Calculated properties

We ran PBEsol ΔSCF on r2SCAN+rVV10 geometries on a surface Hf atom (bonded to 6 O, and to O of the adsorbate; 1.6 Å below the adsorbate-free surface's top heavy atom) beside intact adsorbed SiMe3(OEt) on surface-hydroxylated m-HfO2(-111) (2.3 OH_t and 2.3 OH_br per nm²) (adsorbate coverage of 0.76 per nm²) (remark: its lab check passed, but had no case like this; its calibration, in a metal, may not carry over; less sure for a transition metal in a compound) and found that its Hf 4f7/2 XPS binding energy referred to the vacuum level of the surface before adsorption and calibrated to a single measured peak is 21.28 eV.